{"formula": "Cs2KMoF6", "sg": "Fm-3m", "xc": "HSE06", "volume [Å^3/atom]": 20.0}
{"formula": "Sc3Sb2Se", "sg": "Immm", "case": "-2.4% uniaxial strain along [100]", "xc": "r²SCAN", "volume [Å^3/atom]": 23.5}